First-principles data

- InCa₂N in Cmcm, temperature: 1000: PET-MAD corrected by r²SCAN, by classical dynamics at 300 K αL(300 K) from MD with a DFT-corrected MLIP 17.3 ppm/K
- Ga₃MgSc₅ in P6₃/mcm, (101̄0) surface plane: r²SCAN (remark: on the ScMgGa side of (10−10), O next to Mg and Sc, H to Ga and Sc) r2SCAN H₂O* dissociation barrier 0.17 eV, energy of dissociatively adsorbed H₂O with adjacent fragments, using the r²SCAN functional -3.18 eV, H₂O dissociation TS energy (r2SCAN) -0.809 eV
- TcTa in Pm3̄m, (211) surface plane: r²SCAN surface formation energy 3.4 J/m2
- InAl2Sb3 in Cc, (010) surface: r²SCAN surface formation energy 0.6 J/m2
- Al₂NiMn in P4/mmm, neutral manganese vacancy (V_Mn), Mn-rich: r²SCAN E_f 1.3 eV
- TiPb₃O₅ in P2₁: HSE theoretical minimum vertical gap between the valence and conduction bands 3.81 eV, theoretical band gap including spin-orbit coupling 3.39 eV
- double perovskite BiSmSr₂O₆: HSE D_calc 6.89 g/cm3, E_hull (compound itself excluded from the hull) -31 meV atom⁻¹
- SnMn₈Sr₈Na₇H₄₈ in Cm: r²SCAN bulk modulus B0 35 GPa
- Zn₃Se₂S in Cc: r²SCAN E_f -0.9 eV atom⁻¹
- Ba2Nb5O9 in P4/mmm, (100) surface: GGA-PBEsol surface formation energy 1.3 J/m2
- LiMn2O3 in P1: r²SCAN+U net magnetization 0.0 Bohr magnetons per atom
- Zr3ON in R-3: r²SCAN shear modulus G 112 GPa, Young's modulus of elasticity 283 GPa
- CuBaTe₂ in P2₁/c: HSE theoretical Eg 0.0 eV
- Y₃Gd₅O₁₂ in I2₁2₁2₁: r²SCAN+rVV10 atomic volume 15 Å³/atom
- AlCo₂Si₂ in P3̄m1, interstitial chlorine atom (Clᵢ): r²SCAN excess volume of the cell with one added Cl atom over the pristine cell 16.6 Å^3, difference in total cell magnetic moment (with minus without one interstitial Cl atom) 0.71 μ_B
- AlPt₆Ge in I4̄2m: r²SCAN net magnetization 0.0 Bohr magnetons per atom
- MoTeSe in P6₃mc: HSE theoretical minimum vertical gap between the valence and conduction bands 1.66 eV, theoretical band gap including spin-orbit coupling 1.07 eV
- cubic TiC, dilute B impurity: r²SCAN solution energy of B on the C site 0.29 eV, ΔH_sol(B on C site) at saturation 1.45 eV, relaxation volume of B on the C site 2.4 Å^3
- ScZr2Ni in Cmcm: r²SCAN E_f -0.2 eV atom⁻¹
- CrTa2S6 in P-31m, (0001) surface: r²SCAN+rVV10 WF 5.3 eV
- PtMo₂₄W₇ in Fm3̄m, (331) surface plane: r²SCAN surface formation energy 3.2 J/m2
- Sn₈FeZn₇Cu₁₆Se₂₄S₈ in P1: r²SCAN D_calc 5.41 g/cm3, E_hull (compound itself excluded from the hull) 20 meV atom⁻¹, atomization energy per atom 3.41 eV atom⁻¹
- FeDy₂SbO₇ in Imma: r²SCAN+U D_calc 7.63 g/cm3, E_hull (compound itself excluded from the hull) -2 meV atom⁻¹
- full-Heusler SnPd₂Sc: r²SCAN shear modulus G 38 GPa, Young's modulus of elasticity 103 GPa